Calculated properties

compound; system; method; remark; result
clean tungsten (110) surface; "reaction HfCp(NMe2)3 → Hf(C5H5)(NMe2)2* + NMe2* (HfCp(NMe2)3 = (cyclopentadienyl)tris(dimethylamido)hafnium) at a full inhibitor layer of 1-hexyne (bound by BuCCH → C6H9* + ½ H2; 5.4 per nm²), less one molecule per cell,, 1.48 nm² cell"; optB88-vdW//r2SCAN+rVV10; "not checked against measurements; from a constrained structure, not a true saddle"; "transition-state energy (relative to the separated reactants) 5.31 eV; activation barrier (from the adsorbed state) 6.13 eV; shift of the transition-state energy by the inhibitor (inhibited less uninhibited surface, each at its best site) 7.54 eV"
amorphous HfO2 with 6.7 OH per nm²; "reaction Hf(NEtMe)4 → HfC12H32N4(H)* (in which the surface's O-H bond parts, with what it took from the surface in brackets; Hf(NEtMe)4 = tetrakis(ethylmethylamido)hafnium) at a full inhibitor layer of butanethiol (bound by BuSH + OH* → C4H9S* + H2O; 3.3 per nm²), 1.19 nm² cell"; optB88-vdW//r2SCAN+rVV10; "not checked against measurements; from a constrained structure, not a true saddle; one patch of a glass that a learned potential made; the top may be a constrained point on the way into the layer"; "transition-state energy (relative to the separated reactants) -0.57 eV; shift of the transition-state energy by the inhibitor (inhibited less uninhibited surface, each at its best site) 1.16 eV"
a-SiO2 (4.1 OH/nm²); "reaction [C6H4N3]* + HfCl4 → Cl* + [C6H4N3]HfCl3 at a full inhibitor layer of benzotriazole (bound by benzotriazole + OH* → C6H4N3* + H2O; 2.1 per nm²), less one molecule per cell,, 1.45 nm² cell"; optB88-vdW//r2SCAN+rVV10; "not checked against measurements; an unconfirmed saddle; one patch of a glass that a learned potential made; the reference layer relaxed to a lower form; the slab has a lower form"; "transition-state energy (relative to the separated reactants) 0.20 eV; activation barrier (from the adsorbed state) 1.58 eV"
amorphous Al2O3 with 7.2 OH per nm²; "reaction O-H* + MoCl5 → O-MoCl4* + HCl at a full inhibitor layer of aniline (bound by aniline + OH* → C6H6N* + H2O; 4.5 per nm²), less one molecule per cell,, 1.11 nm² cell"; r2SCAN+rVV10; "not checked against measurements; a surface atom is drawn up, over an unknown barrier; an unconfirmed saddle; one patch of a glass that a learned potential made; the slab has a lower form"; "transition-state energy (relative to the separated reactants) 1.17 eV; activation barrier (from the adsorbed state) 1.92 eV; shift of the transition-state energy by the inhibitor (inhibited less uninhibited surface, each at its best site) 2.48 eV"
clean TiN(100) surface; "reaction Ru(EtCp)2 → C14H17Ru* + H* (by C-H scission, with the H going to the surface's N; Ru(EtCp)2 = bis(ethylcyclopentadienyl)ruthenium), 1.16 nm² cell"; rev-vdW-DF2//r2SCAN+rVV10; "r2SCAN+rVV10 missed its lab check on barriers; crowded by its periodic images"; transition-state energy (relative to the separated reactants) 0.16 eV
a-TiO2 (4.1 OH/nm²); "reaction O-H* + Hf(NMe2)4 → O-Hf(NMe2)3* + HNMe2 (Hf(NMe2)4 = tetrakis(dimethylamido)hafnium) at a full inhibitor layer of 3-hexyne (bound by hexyne + H* → C6H11*; 2.7 per nm²), less one molecule per cell,, 1.46 nm² cell"; rev-vdW-DF2//r2SCAN+rVV10; "not checked against measurements; one patch of a glass that a learned potential made; the top may be a constrained point on the way into the layer"; "transition-state energy (relative to the separated reactants) -0.25 eV; shift of the transition-state energy by the inhibitor (inhibited less uninhibited surface, each at its best site) 1.51 eV"
clean ruthenium (0001) surface; "reaction HfCl4 → HfCl3* + Cl* at a full inhibitor layer of benzaldehyde (bound by benzaldehyde → C7H5O* + ½ H2; 2.5 per nm²), less one molecule per cell,, 1.57 nm² cell"; rev-vdW-DF2//r2SCAN+rVV10; "not checked against measurements; an unconfirmed saddle; the inhibitors move aside, over an unknown barrier"; "transition-state energy (relative to the separated reactants) -0.49 eV; activation barrier (from the adsorbed state) 0.80 eV; shift of the transition-state energy by the inhibitor (inhibited less uninhibited surface, each at its best site) 1.84 eV"
amorphous Si3N4 with 4.3×10¹⁴ cm⁻² NH2 and 4.3×10¹⁴ cm⁻² NH; "reaction N-H* + Ru(tmm)(CO)3 → N-Ru(CO)3(tmm·H)* (Ru(tmm)(CO)3 = tricarbonyl(trimethylenemethane)ruthenium) at a full inhibitor layer of trichloro(propyl)silane (bound by Si(nPr)Cl3 + H* → SiC3H7Cl2* + HCl; 2.6 per nm²), 1.16 nm² cell"; rev-vdW-DF2//r2SCAN+rVV10; "not checked against measurements; a higher saddle may lie on the way; from a constrained structure, not a true saddle; its edge-sharing tetrahedra may be unusually reactive; one patch of a glass that a learned potential made; the slab has a lower form"; "transition-state energy (relative to the separated reactants) 2.38 eV; activation barrier (from the adsorbed state) 2.93 eV; shift of the transition-state energy by the inhibitor (inhibited less uninhibited surface, each at its best site) 1.99 eV"
clean molybdenum (110) surface; "reaction [C4H9S]* + GaCl3 → Cl* + [C4H9S]GaCl2* at a full inhibitor layer of butanethiol (bound by BuSH → C4H9S* + ½ H2; 5.9 per nm²), less one molecule per cell,, 1.54 nm² cell"; optB88-vdW//r2SCAN+rVV10; "not checked against measurements; the top may be a constrained point on the way into the layer"; transition-state energy (relative to the separated reactants) -0.07 eV
clean copper (111) surface; "reaction Ru(EtCp)2 → C14H17Ru* + H* (by C-H scission; Ru(EtCp)2 = bis(ethylcyclopentadienyl)ruthenium) at a full inhibitor layer of HCOOH (bound by HCOOH → CHO2* + ½ H2; 6.7 per nm²), less one molecule per cell,, 1.48 nm² cell"; r2SCAN+rVV10; "not checked against measurements; an unconfirmed saddle"; "transition-state energy (relative to the separated reactants) 0.80 eV; activation barrier (from the adsorbed state) 1.77 eV; shift of the transition-state energy by the inhibitor (inhibited less uninhibited surface, each at its best site) 0.84 eV"